DFT results

DFT-PBE predicts that Mg_Sc in C15 Ir2Sc [Fd-3m] (1 in 8) has a lattice parameter along the a axis of 7.403 Å, a ⟨d_NN⟩ (dopant site, 16-fold coordination) of 3.100 Å and a change in cell volume per atom of -0.134 %. DFT-PBE predicts that Ga5Sb4Bi [R3m] has a lattice parameter along the a axis of 4.434 Å, a lattice parameter c of 54.15 Å, a mass density of 5.643 g cm⁻³, a mean NN distance of 2.701 Å and a separation of the closest pair of atoms of 2.692 Å.